1. BiAuO₂ (space group P2₁/m, monoclinic): DFT (PBEsol) volume 17.1 Å³ per atom
2. SnFe₃, (10-10) film, ca. 9 Å thick, outermost tin exchanged for germanium: hybrid DFT (HSE06) average DOS within approximately ±0.2 eV of the Fermi level 0.309 states/eV per atom, spin polarization near the Fermi level -36.75 %, maximum spin magnetic moment on a single atom 3.073 Bohr magnetons
3. SnMg₂SiAs₄ (space group I4̄, tetragonal): MACE-MPA-0 (machine-learned potential) bulk modulus B_0 64 GPa
4. InCo₂Y₂ (space group P4/mbm, tetragonal): DFT (PBEsol) volume 19.1 Å³ per atom
5. pyrite iridium oxide, Se-for-Ir substitution (Se_Ir), on 1 of 16 sublattice sites: hybrid DFT (HSE06) average DOS within approximately ±0.4 eV of the Fermi level 0.437 states/eV per atom
6. Ni₆FeMn (space group P4/mmm, tetragonal), neutral Ni vacancy defect (Vac_Ni) (next to 4 Mn and 8 Ni), periodic cell with 32 atoms: DFT (PBEsol) average DOS within approximately ±0.4 eV of the Fermi level 0.900 states/eV per atom, spin polarization near the Fermi level -15.01 %, total spin moment per cell 38.65 Bohr magnetons, maximum spin magnetic moment on a single atom 3.322 Bohr magnetons
7. Co₂V₁₃Ti (space group Imma, orthorhombic), middle one of the dopant pairs: DFT (r2SCAN) minimum distance between the two titanium atoms 4.078 angstrom
8. IrFeV₆ (space group Pm3̄, cubic), Co-for-Fe substitution (Co_Fe), on 1 of 4 sublattice sites: DFT (r2SCAN) unit cell dimension a 4.692 angstrom, average bond length at the dopant site (12 nearest neighbors) 2.621 angstrom, ΔV_atom/V_atom 0.023 %
9. Ga₄AlNP₄ (space group P1, triclinic): DFT (PBEsol) hole effective mass (harmonic mean over directions) 0.290 m0, mixing enthalpy with respect to I4̄ Al₅NP₄ and I4̄ Ga₅NP₄ -6.594 meV per atom
10. Nb₄B₇C (space group P6̄m2, hexagonal): hybrid DFT (HSE06) calculated band gap E_g 0.00 eV
11. Zr₃Sr₂O₈ (space group C2/m, monoclinic), Sc-for-Zr substitution (Sc_Zr) (site 2 of 2), on 1 of 6 sublattice sites: DFT (PBEsol) (remark: doubtful: the moment doesn't fit the electron count, so bands are partly filled on this k-mesh) total spin moment per cell 0.874 Bohr magnetons, maximum spin magnetic moment on a single atom 0.117 Bohr magnetons
12. ZnMg₄Se₅ (space group I4̄m2, tetragonal), (100) surface plane, 6.2 Å thick layer: BLYP (remark: doubtful: it includes the strain energy of another functional's geometry) specific surface energy 0.41 J m-2
13. AgPdZr₄ (space group P4/mmm, tetragonal), neutral Zr vacancy defect (Vac_Zr) (13-fold site), 24-atom supercell, elemental reference states: SCAN+rVV10 (remark: doubtful: it includes the strain energy of another functional's geometry) formation enthalpy 3.40 eV
14. Ba₄AsSe₂ (space group P2₁/m, monoclinic), neutral Se on the As site (Se_As), 28-atom supercell, elemental reference states: DFT (r2SCAN) formation enthalpy -0.93 eV
15. Rh₂MoMg (space group P4/mmm, tetragonal), Ca-for-Mg substitution (Ca_Mg), on 1 of 8 sublattice sites: GAM average DOS within approximately ±0.4 eV of the Fermi level 0.754 states/eV per atom
16. ε-ditungsten carbide, Mo-for-W substitution (Mo_W), on 1 of 18 sublattice sites: DFT (PBEsol) ΔE_sub -0.21 eV
17. Ca3Pd2Au7 (space group C2/m), Sr substituting for Ca (20-fold site), 1 in 9: vdW-DF-C09 (remark: doubtful: it includes the strain energy of another functional's geometry) ΔE_sub -0.36 eV
18. Sn₉La₂Mg (space group P4/mmm, tetragonal): PBEsol+D3(BJ) average DOS within approximately ±0.4 eV of the Fermi level 0.517 states/eV per atom
19. SnGe₉ (space group I4̄m2, tetragonal), Bi-for-Sn substitution (Bi_Sn), on 1 of 5 sublattice sites: BEEF-vdW average DOS within approximately ±0.4 eV of the Fermi level 0.138 states/eV per atom
20. VCsI₃ (space group P6₃/mmc, hexagonal): DFT (r2SCAN) (remark: not the ground state) net spin moment 0.60 Bohr magnetons per atom
21. Sn₃PdLa₄ (space group Pmm2, orthorhombic), neutral Sn vacancy defect (Vac_Sn) (site 3 of 3), periodic cell with 32 atoms: HSE03 average DOS within approximately ±0.4 eV of the Fermi level 0.759 states/eV per atom
22. Ti3CuAl2 (space group P2/m), (001) surface, 13.7 Å film: DFT (r2SCAN) average DOS within approximately ±0.2 eV of the Fermi level 1.102 states/eV per atom
23. CaLiSb (space group Pnma, orthorhombic), neutral interstitial Ca (Caᵢ), periodic cell with 24 atoms: hybrid DFT (HSE06) calculated largest spacing between adjacent energy levels near the Fermi level 1.342 eV, calculated gap between the highest occupied and lowest unoccupied levels 0.000 eV
24. Ga₂Y₂Mg (space group P4/mbm, tetragonal), (100) surface plane, 7.3 Å thick layer: DFT (PBEsol) specific surface energy 1.46 J m-2